PBE+D3(BJ) predicts that ZrSnTe₄ (P3m1, no. 156) (-0.8% biaxial strain parallel to (0001)) has a strain normal to the (0001) plane of 0.646 %.

DFT (PBE) predicts that InAlSb₂ (P3m1, no. 156) (-1.2% biaxial strain parallel to (0001)) has a strain normal to the (0001) plane of 0.567 %.

DFT (PBEsol) gives AgAl (P-6m2, no. 187) (-1% biaxial strain parallel to (0001)) a strain normal to the (0001) plane of 0.835 %.

DFT (PBEsol) predicts that MgZnPI (P3m1) (+0.8% biaxial strain in the (0001) plane) has a strain normal to the (0001) plane of -0.424 %.

DFT (PBEsol) predicts that TaNbN₂ (P-6, no. 174) (+3% biaxial strain parallel to (0001)) has a strain normal to the (0001) plane of -1.259 %.

PBE+D3(BJ) predicts that WSSe (P3m1, no. 156) (+1.6% biaxial strain parallel to (0001)) has a strain normal to the (0001) plane of -0.544 %.

r2SCAN meta-GGA predicts that Zn₂SSe (P3m1, no. 156) (+0.8% biaxial strain parallel to (0001)) has a strain normal to the (0001) plane of -0.438 %.

PBE+D3(BJ) predicts that In₃GaSe₃S (P3m1, no. 156) (-3% biaxial strain parallel to (0001)) has a strain normal to the (0001) plane of 2.081 %.

DFT (PBEsol) predicts that TiTaC₂ (R-3m, no. 166) (-1.5% biaxial strain parallel to (0001)) has a strain normal to the (0001) plane of 0.957 %.

DFT (PBE) predicts that Al₇As₄Sb₃ (R3m, no. 160) (+1% biaxial strain parallel to (0001)) has a strain normal to the (0001) plane of -0.486 %.

PBE+D3(BJ) predicts that Bi6TeSe5 (P3m1) (-1.5% biaxial strain in the (0001) plane) has a strain normal to the (0001) plane of 1.781 %.

DFT (PBEsol) predicts that Sb10Te3 (R-3m) (+1.5% biaxial strain in the (0001) plane) has a strain normal to the (0001) plane of -1.596 %.

DFT (PBE) gives TaNbCo4 (P-3m1) (+2% biaxial strain in the (0001) plane) a strain normal to the (0001) plane of -1.460 %.

PBE+D3(BJ) gives 1T-hafnium diselenide (+0.75% biaxial strain parallel to (0001)) a strain normal to the (0001) plane of -0.299 %.

PBE+D3(BJ) gives MoReS₃Se (P3m1, no. 156) (-1% biaxial strain parallel to (0001)) a strain normal to the (0001) plane of 0.860 %.

PBE+D3(BJ) predicts that ReSSe (P-3m1) (+1% biaxial strain in the (0001) plane) has a strain normal to the (0001) plane of -0.939 %.